Calculated properties

Be4Sn4P6BiSb in P1 was studied in DFT-LDA (remark: doubtful: it includes the strain energy of another functional's geometry), where its ΔH_mix relative to Be2Sn2P3Sb (C2) and Be2Sn2P3Bi (C2) equals 0.433 meV/atom.